Calculated properties

monoclinic As1 In5 N1 P2 Sb1 (#8) was studied in DFT-HSE06 (remark: doubtful: it includes the strain energy of another functional's geometry), where its E_mix (ref. In5P2As2Sb and In5P2N2Sb, both Cm) equals 16.47 meV atom⁻¹.